Simulation summary

crystal	case	theory	remark	gain in potential energy (at 27.3 fs) [eV]	gain in potential energy (at 74.9 fs) [eV]	gain in potential energy (at 207 fs) [eV]	gain in potential energy (at 279 fs) [eV]	gain in potential energy (at 357 fs) [eV]	gain in potential energy (at 399 fs) [eV]
clean Si(100)-p(2×2) with buckled dimers	one impact of a neutral 50 eV Ar atom, incident along the normal, on a line that passes 1.79 Å from Si at the top and 0.84 Å from Si 1.4 Å below the top, slab at 0 K, depths below the host's highest atom, negative above it	r2SCAN molecular dynamics	one trajectory, not a mean	15.59	26.58	30.22	27.42	22.43	21.59